DFT results

At the TASK level, the oxygen vacancy (V_O) close to the interface of arsenic-terminated In0.5Ga0.5As(001) with Al2O3 (1.8 Å into amorphous Al2O3 from interface 1, the upper As-terminated In0.5Ga0.5As(001) face against Al2O3, site bonded to 4 Al) (remark: one site in one model; the carrier is trapped on other atoms nearby; the same calculation in HSE06 missed its lab check) shows an effective correlation energy U_eff at charge state 0 of 1.46 eV.

According to HSE, H interstitial near the Ge(001) interface with GeO2 (0.3 Å inside a-GeO2 from interface 1, coordinated by 1 O (q = +1) or 1 Ge (q = -1)) (remark: one site in one model; includes a wider rearrangement of the stack; the H stays a proton, with its electrons on the stack's own atoms; not converged with the cell's size; this method missed its lab check) has an effective correlation energy U_eff at charge state 0 of -1.29 eV.

According to HSE, Ga on As's site near the interface of HfO2 on GaAs(110) (3.1 Å into the GaAs from interface 1, the upper (110) face of GaAs against HfO2, at a site bonded to 4 Ga) (remark: one site in one model; includes a wider rearrangement of the stack; not converged with the cell's size; this method missed its lab check) has an effective correlation energy U_eff at charge state +1 of -0.10 eV.

At the HISS level, In on Si's site near the interface of amorphous SiO2 on amorphous InGaZnO4 (model 2) (0.3 Å into the amorphous SiO2 from interface 1, at a site bonded to 4 O) (remark: one site in one model; includes a wider rearrangement of the stack; involves a charge at which the stack's own anions bond to each other; not converged with the cell's size; the same calculation in HSE06 missed its lab check) shows an effective correlation energy U_eff at charge state 0 of 0.26 eV.

According to r²SCAN, interstitial oxygen near the interface between amorphous Al2O3 and bixbyite In2O3(001) (0.0 Å into the amorphous Al2O3 from interface 2, bonded to 2 Al + 1 O at charge +2, bonded to 4 In at charge -2) (remark: one site in one model; the defect moves or rebonds away from this site; its depth differs with its charge; the same calculation in HSE06 missed its lab check) has an effective correlation energy U_eff at charge state -1 of -0.65 eV.

According to HISS, V_Ge near the SiO2/Si0.25Ge0.75(001) interface (Si0.25Ge0.75 strain-relaxed) (4.7 Å into Si0.25Ge0.75 from interface no. 2, site having 3 Ge and 1 Si atoms as bonding partners) (remark: one site in one model; a nearby site is lower; a lower state of another sort isn't counted; includes a wider rearrangement of the stack; the carrier is trapped on other atoms nearby; not converged with the cell's size; the same calculation in HSE06 missed its lab check) has an effective correlation energy U_eff at charge state 0 of 0.45 eV.

According to r²SCAN, In on Hf's site near the interface of amorphous HfO2 on amorphous In2O3 (0.4 Å into the amorphous HfO2 from interface 1, at a site bonded to 6 O) (remark: one site in one model; involves a charge at which the stack's own anions bond to each other; not converged with the cell's size; the same calculation in HSE06 missed its lab check) has an effective correlation energy U_eff at charge state 0 of -0.24 eV.

At the HISS level, a near-interface V_Ga for SiO2 on polar-face GaN (d = 0.6 Å from interface 1 into GaN, (0001) Ga-face of GaN abutting SiO2, NN: 3 N + 1 O) (remark: one site in one model; includes a wider rearrangement of the stack; the carrier is trapped on other atoms nearby; not converged with the cell's size; the same calculation in HSE06 missed its lab check) shows an effective correlation energy U_eff at charge state +3 of 1.67 eV and an effective correlation energy U_eff at charge state +2 of -0.82 eV.

At the HSE level, V_Ga near the HfO2/(0001)-oriented GaN interface (GaN side of interface 1, the Ga-face (0001) of GaN facing HfO2, 6.1 Å in, 4 N neighbours) (remark: one site in one model; the defect moves or rebonds away from this site; a broken-symmetry spin state; this method missed its lab check) shows an effective correlation energy U_eff at charge state +2 of 0.11 eV and an effective correlation energy U_eff at charge state +1 of -0.64 eV.

At the TASK level, a C vacancy near the nitrided SiO2/4H-SiC interfaces on both polar faces (1.3 Å into the 4H-SiC from interface 1, the Si face, (0001), of 4H-SiC against nitrided SiO2, at a site bonded to 4 Si) (remark: one site in one model; the defect moves or rebonds away from this site; the same calculation in HSE06 missed its lab check) shows an effective correlation energy U_eff at charge state +1 of 0.12 eV and an effective correlation energy U_eff at charge state 0 of 1.11 eV.

According to HISS, interstitial O near the monoclinic HfO2(001)/amorphous SiO2 interface (0.3 Å into the monoclinic HfO2 from interface 2, bonded to 2 Si at charge +2, bonded to 2 Si at charge -2) (remark: one site in one model; the defect moves or rebonds away from this site; the same calculation in HSE06 missed its lab check) has an effective correlation energy U_eff at charge state -1 of -0.52 eV.

At the r²SCAN level, a Si vacancy near the interface of SiO2 on Si(111) (1.9 Å into the Si from interface 1, at a site bonded to 4 Si) (remark: one site in one model; a nearby site is lower; a lower state of another sort isn't counted; the same calculation in HSE06 missed its lab check) shows an effective correlation energy U_eff at charge state 0 of 0.82 eV.

At the HISS level, interstitial O near the a-Al2O3/a-InGa3Zn2O8 interface (distance 5.8 Å into a-InGa3Zn2O8 from interface 1, bonding: 1 O (q = +2), 1 Ga + 2 In + 1 Zn (q = -2)) (remark: one site in one model; the defect moves or rebonds away from this site; the same calculation in HSE06 missed its lab check) shows an effective correlation energy U_eff at charge state +1 of 0.25 eV.

According to HSE06 (relaxed in HSE06), one N atom replacing one O atom in amorphous In-Ga-Zn oxide (In:Ga:Zn atomic ratio 3:1:1) (threefold O site in the pristine host, with Zn at 1.92 Å and In at 2.06 and 2.08 Å) (remark: a learned potential made the glass; not checked against measurements, and a related check on crystals missed; one site in one model; includes a lasting rearrangement of the glass) has a defect correlation energy U_eff of -0.29 eV.

At the TASK level, a vacancy on a Si site near the interface of pseudomorphic Si on Si0.75Ge0.25(001) (2.1 Å into the Si0.75Ge0.25 from interface 1, site bonded to 4 Si) (remark: one site in one model; a nearby site is lower; a lower state of another sort isn't counted; the same calculation in HSE06 missed its lab check) shows an effective correlation energy U_eff at charge state +1 of 0.12 eV, an effective correlation energy U_eff at charge state 0 of 0.55 eV and an effective correlation energy U_eff at charge state -1 of 0.03 eV.

According to HISS, near-interfacial oxygen vacancy in the Al2SiO5/GaN(0001) system (4.0 Å deep in amorphous Al2SiO5, from the Ga-face GaN(0001) interface (no. 1), at a site with bonds to 2 Al and 1 Si) (remark: one site in one model; a nearby site is lower; a lower state of another sort isn't counted; includes a wider rearrangement of the stack; a lower structure may be missing; the same calculation in HSE06 missed its lab check) has an effective correlation energy U_eff at charge state +1 of -1.37 eV.